r2SCAN+rVV10 predicts that H2 adsorbed on TiN(111), with a full layer of O in the places of the next N, and H on one O in three, carrying the product of O-H* + Mo(NMe2)4 → O-Mo(NMe2)3* + HNMe2 (0.93 nm² cell) (remark: not checked against measurements; the precursor's own reaction is doubtful) has a molecular adsorption energy (negative if bound) of -0.12 eV.
r2SCAN+rVV10 gives tricarbonyl(trimethylenemethane)ruthenium adsorbed on a full inhibitor layer of aniline (bound by aniline → C6H6N* + ½ H2; 4.0 per nm²) on Ru(0001), with a quarter layer of O in hcp hollows (2×2) (1.76 nm² cell) (remark: not checked against measurements) a molecular adsorption energy (negative if bound) of -0.54 eV.